Co5Pd3 (P-6m2) | EAM (force field) | average volume per atom: 13 Å³ per atom
Zn5S2Se2Te (R3m), biaxial ε∥ = +0.8%, (0001) plane | PET-OMat-S (machine-learned potential) | average volume per atom: 24 Å³ per atom